DFT results

| Compound | Space group | Case | Functional | Result |
|---|---|---|---|---|
| Cr2 N2 Ti1 W1(110) surface | P4mm, tetragonal | 8.3-Å-thick slab | PBEsol | DOS near EF (about ±0.2 eV) 0.465 states/eV per atom |
| Ir1 Sb2 Zr6 | P6̄2m, hexagonal | - | r2SCAN | cell volume per atom 21.9 A^3/atom |